Computed values

r2SCAN meta-GGA run on Co₄Al₁₃ (C2/m) finished: electrons per atom (filled shells, Co 3d) = 8.1, band centre from the Fermi level (filled shells, Co 3d) = -2.36 eV, electrons per atom (filled shells, Al 3p) = 2.2, band centre from the Fermi level (filled shells, Al 3p) = -4.65 eV
r2SCAN meta-GGA run on Sc4RuGa (P4/mmm) finished: volume = 20 Å³/atom
r2SCAN meta-GGA run on Mg₂Rh₅AuB₂ (P4/mbm) finished: interband ε2 (0.5 eV) = 38, interband ε2 (0.75 eV) = 28, interband ε2 (1 eV) = 28, interband ε2 (1.25 eV) = 27, interband ε2 (1.5 eV) = 27, interband ε2 (2 eV) = 21
r2SCAN meta-GGA run on ScSi (Cmcm) finished: unscreened plasma energy of free electrons = 3.31 eV, least unscreened plasma energy over polarisations = 2.81 eV, lowest plasmon = 16.16 eV, sunlight absorbed by an opaque piece = 50 %, daylight through a 10 nm film = 30 %, width of hyperbolic range = 0.00 eV